Computed values

Calculations on Zr2N (space group #136) (at the lattice parameters of Ti2N) with HSE06 hybrid DFT yield an electronic density of states near the Fermi level (within about 0.2 eV) of 0.418 states/eV per atom.

With DFT (PBEsol), we obtain for MoAgPt (space group #107) (at the lattice parameters of MoRhPt) an electronic density of states near the Fermi level (within about 0.2 eV) of 0.508 states/eV per atom, a ⟨vF⟩ of 5.665 10⁵ m/s, an intraband plasma frequency ωp (isotropic average) of 5.804 eV, an in-plane Drude plasma frequency of 6.292 eV, a ρ0λ averaged over transport directions of 9.363 10⁻¹⁶ Ω m² and a bulk resistivity × MFP, basal plane of 8.071 10⁻¹⁶ Ω m².

Calculations on NbSi (space group #63) with r2SCAN meta-GGA yield an electronic density of states near the Fermi level (within about 0.2 eV) of 0.509 states/eV per atom, a ⟨vF⟩ of 5.481 10⁵ m/s, an intraband plasma frequency ωp (isotropic average) of 5.518 eV and a ρ0λ averaged over transport directions of 10.04 10⁻¹⁶ Ω m².

Calculations on TaZr2MoP4 (space group #25) with r²SCAN+D3(BJ)-ATM yield an electronic density of states near the Fermi level (within about 0.2 eV) of 0.587 states/eV per atom.

Calculations on HfW2C3 (space group #164) with BEEF-vdW yield an electronic density of states near the Fermi level (within about 0.2 eV) of 0.462 states/eV per atom.

With HSE06 hybrid DFT, we obtain for HfPdAgCd (space group #216) an electronic density of states near the Fermi level (within about 0.2 eV) of 0.553 states/eV per atom, a ⟨vF⟩ of 5.699 10⁵ m/s, a VRH shear modulus G of 35.65 GPa, an E_VRH of 97.92 GPa, an elastic constant C11 of 147.9 GPa and an elastic constant C12 of 119.1 GPa.

Calculations on HfSiCSn (space group #156) (at the lattice parameters of GeSiCSn) with r2SCAN meta-GGA yield an electronic density of states near the Fermi level (within about 0.2 eV) of 0.147 states/eV per atom.

With LDA (VWN), we obtain for VCu3 (space group #221) (at the lattice parameters of VIr3) an electronic density of states near the Fermi level (within about 0.2 eV) of 0.713 states/eV per atom, a ⟨vF⟩ of 3.381 10⁵ m/s, a spin polarization P close to the Fermi level of -5.46 % and a largest on-site spin moment of 2.077 μ_B.

Calculations on TiCoSi (space group #129) (pressure: 10 GPa) with r2SCAN meta-GGA yield an electronic density of states near the Fermi level (within about 0.2 eV) of 0.712 states/eV per atom.

Calculations on Nb2GaAl3 (space group #166) (pressure: 3 GPa) with BEEF-vdW yield an electronic density of states near the Fermi level (within about 0.2 eV) of 0.581 states/eV per atom.

Calculations on Ga2Al2N3P (space group #8) with DFT-LDA yield an electronic density of states near the Fermi level (within about 0.2 eV) of 0.035 states/eV per atom.

Calculations on CaCuAl (space group #139) with r2SCAN meta-GGA yield an electronic density of states near the Fermi level (within about 0.2 eV) of 0.324 states/eV per atom, an intraband plasma frequency ωp (isotropic average) of 4.182 eV, an in-plane Drude plasma frequency of 4.994 eV, a ħω_p,c of 1.608 eV, a ρ0λ averaged over transport directions of 19.17 10⁻¹⁶ Ω m² and a bulk resistivity × MFP, basal plane of 13.43 10⁻¹⁶ Ω m².